Simulation summary

Q: What does HSE06 give for a (100)-oriented surface of ordered CdS0.5Te0.5 (Pmn21) (8.7 Å film)?
A: The theoretical band gap is 2.40 eV.

Q: What does MACE-MPA-0 (machine-learned potential) give for the Vac_B^× defect (4-fold site) in VB3 (R-3m) (32-atom cell, V-rich)?
A: The formation energy is 0.65 eV.

Q: What does PBEsol give for SrLaO4 (Cm)?
A: The volume is 15.7 Å³ per atom.

Q: What does LDA give for Zn substituting for Au (6-fold site) in LaAu5 (P6/mmm) (10% Zn)?
A: The density of states within about 0.4 eV of the Fermi level is 0.572 states/eV per atom.